First-principles data

Formula  Symmetry  Case  Functional  Remark  Result
ScIn3B3  R3m  (0001) biaxial strain, ε = +4.5%  revPBE  -  density of states N(E) averaged over approximately EF ± 0.2 eV 0.380 states/eV per atom
NbSnS4  P-6m2  -  LDA (VWN)  -  density of states N(E) averaged over approximately EF ± 0.2 eV 0.549 states/eV per atom
La2PtO4  I4/mmm  pressure: 2 GPa  LAK  doubtful  density of states N(E) averaged over approximately EF ± 0.2 eV 0.166 states/eV per atom
Sr2VSnS6  P-3m1  pressure: 4.5 GPa  GGA-PBE  -  density of states N(E) averaged over approximately EF ± 0.2 eV 0.304 states/eV per atom; spin polarization P close to the Fermi level 90.18 %; maximum local spin moment 1.068 μ_B
NbZrN2  P3m1  -  GGA-PBEsol  -  density of states N(E) averaged over approximately EF ± 0.2 eV 0.707 states/eV per atom; Fermi velocity averaged over the Fermi surface 2.892 10⁵ m/s
TaSn2S3Se3  P3m1  on the lattice of VSn2S3Se3  r²SCAN  -  density of states N(E) averaged over approximately EF ± 0.2 eV 0.228 states/eV per atom
SrCuTiO4  I4mm  -  PBE+U  doubtful  density of states N(E) averaged over approximately EF ± 0.2 eV 0.089 states/eV per atom
AsRuO3  R3m  (0001) biaxial strain, ε = +1.6%  r²SCAN  -  density of states N(E) averaged over approximately EF ± 0.2 eV 0.672 states/eV per atom; elastic strain energy 4.267 meV per atom; direction-averaged in-plane stress σip (positive for tension) 3.312 GPa